| Formula | Space group | Case | Method | Remark | Result |
|---|---|---|---|---|---|
| antimony(III) sulfide | - | isolated sheet | PBEsol | - | ionization potential 5.37 eV |
| CsKAgInCl6 | P4/nmm, no. 129 | - | r²SCAN | - | calculated E_g (direct) 1.405 eV |
| Be2Cd2HgSe5 | P3m1 | - | PET-MAD-S 1.6 (machine-learned potential) | - | C44 16.61 GPa |
| C3Si | P3m1 | - | PBEsol | - | volume 8.1 Å³ per atom |
| Ge2SSe | - | sheet | PBE | doubtful | cell parameter along the b axis 4.327 angstrom |
| ZrTi2S4Se2 | P3m1, no. 156 | - | PBE+D3(BJ) | - | density 4.358 g/cm^3; average distance from each atom to its closest neighbor 2.489 angstrom; a 3.491 angstrom; c lattice constant 17.08 angstrom; ⟨d_NN⟩ (Ti site, 6-fold coordination) 2.467 angstrom |
| CsCl-type ruthenium monosilicide | Pm-3m, no. 221 | - | optB88-vdW | - | electronic density of states near the Fermi level (within about 0.2 eV) 0.144 states/eV per atom |
| SrZn2As2 | P-3m1, no. 164 | - | PBEsol | - | volume 21.9 Å³ per atom |